DFT results

Formula; Space group; System; Functional; Remark; Result
ordered WS1.25Se0.75; P3m1, No. 156; -1.5% equibiaxial strain in (0001), other strain components zero; PBE+D3(BJ); -; "harmonic average of the effective mass of holes over crystal directions 0.917 m0; total energy per atom referenced to zero strain 8.073 meV/atom; ⟨σ_∥⟩ (tension positive) -4.574 GPa"
WMoSTe3; P3m1, No. 156; uniaxial strain ∥ [11-20]: +1%; rev-vdW-DF2; -; "harmonic average of the effective mass of holes over crystal directions 1.040 m0; total energy per atom referenced to zero strain 0.952 meV/atom; uniaxial stress (tension positive) 1.372 GPa"
H2YGaO4; Pm, No. 6; (001) biaxial strain, ε = -3%; DFT-PBE; -; "harmonic average of the effective mass of holes over crystal directions 1.732 m0; total energy per atom referenced to zero strain 12.02 meV/atom; ⟨σ_∥⟩ (tension positive) -6.397 GPa"
InAlSb2; P3m1; -1% uniaxial strain along [11-20]; DFT (r2SCAN); -; "harmonic average of the effective mass of holes over crystal directions 0.144 m0; total energy per atom referenced to zero strain 0.736 meV/atom; uniaxial stress (tension positive) -0.741 GPa"
SiWO5; Pm, No. 6; (001) biaxial strain, ε = +1.5%; rev-vdW-DF2; doubtful; harmonic average of the effective mass of holes over crystal directions 3.563 m0
GaS; R3m, No. 160; uniaxial strain ∥ [0001]: +2.4%; PBE+D3(BJ); -; "harmonic average of the effective mass of holes over crystal directions 0.462 m0; total energy per atom referenced to zero strain 0.906 meV/atom; uniaxial stress (tension positive) 0.740 GPa"
ScBN2; Pmma, No. 51; -; rev-vdW-DF2; -; harmonic average of the effective mass of holes over crystal directions 0.601 m0
ZnGeO3; R3c; on the lattice of ZnSnO3; DFT-PBE; doubtful; harmonic average of the effective mass of holes over crystal directions 2.209 m0